Calculations on the Mg-Sc-Au compound Mg3Sc3Au2 (No. 189) (using the Mg3Sc3Rh2 cell parameters) with HSE06 yield a calculated VBM–CBM gap of 0.00 eV.
Calculations on P3O4Br (No. 123) with HSE06 yield a calculated VBM–CBM gap of 0.41 eV.
Calculations on Pd5GeP (No. 123) with optB88-vdW yield a calculated VBM–CBM gap of 0.00 eV.
With HSE06, we obtain for K3Tl2InO6 (potassium thallium indium oxide) (No. 12) a calculated VBM–CBM gap of 2.43 eV.
With HISS, we obtain for HfZr2S2Se4 (P3m1) a calculated VBM–CBM gap of 1.29 eV.
Calculations on Mg2CdZnO4 (magnesium cadmium zinc oxide) (No. 115) (at p = 2 GPa) with GW (G0W0@r2SCAN) yield a calculated VBM–CBM gap of 3.30 eV.
Calculations on HfTeSe (No. 12) (biaxially strained by +1.5% in the (100) plane) with LDA yield a calculated VBM–CBM gap of 0.00 eV.
Calculations on SrCaAgAs (strontium calcium silver arsenide) (No. 216) (using the SrCaAgSb cell parameters) with HSE06 yield a calculated VBM–CBM gap of 0.20 eV.
Calculations on La2Ta3NbRu6 (I4mm) with PBEsol yield a calculated VBM–CBM gap of 0.00 eV.
With r2SCAN, we obtain for BePbZn2S4 (I-42m) (on the lattice of BeHgZn2S4) a calculated VBM–CBM gap of 0.93 eV.
Calculations on TiNb3Si8 (titanium niobium silicide) (No. 8) with PBEsol yield a calculated VBM–CBM gap of 0.00 eV.
With HSE06, we obtain for Mg3BN3 (P63/mmc) a calculated VBM–CBM gap of 2.52 eV.
Calculations on the Ca-Cu-Ag compound Ca10CuAg (No. 139) (biaxially strained by +1.2% in the (110) plane) with HSE06 yield a calculated VBM–CBM gap of 0.00 eV.
Calculations on NaCaAlH6 (F-43m) (on the lattice of NaSrAlH6) with HSE06 yield a calculated VBM–CBM gap of 3.19 eV.
Calculations on Ga4BNP4 (No. 8) with r2SCAN yield a calculated VBM–CBM gap of 0.73 eV.
With LDA, we obtain for barium hexafluoronickelate(IV) (BaNiF6) (No. 166) a calculated VBM–CBM gap of 1.27 eV.
Calculations on NbTiMo2Si4 (niobium titanium molybdenum silicide) (No. 6) with HSE06 yield a calculated VBM–CBM gap of 0.00 eV.
Calculations on Ti4Zr4BiSb3 (titanium zirconium bismuth antimonide) (No. 38) with HSEsol yield a calculated VBM–CBM gap of 0.00 eV.
Calculations on MgHgZn2Se4 (magnesium mercury zinc selenide) (No. 160) with HSE06 yield a calculated VBM–CBM gap of 1.32 eV.
Calculations on MgHg2Zn3Se6 (magnesium mercury zinc selenide) (No. 156) with HSE06 yield a calculated VBM–CBM gap of 1.15 eV.
Calculations on La2SnPbO2 (lanthanum tin lead oxide) (No. 99) with r2SCAN yield a calculated VBM–CBM gap of 0.00 eV.
Calculations on Ti5Ir4Al (P4/mmm) with HSE06 yield a calculated VBM–CBM gap of 0.00 eV.
With HSE06, we obtain for the Ir-Cu compound IrCu3 (No. 25) a calculated VBM–CBM gap of 0.00 eV.
With HISS, we obtain for BaSrAuGe (barium strontium gold germanide) (No. 160) a calculated VBM–CBM gap of 0.00 eV.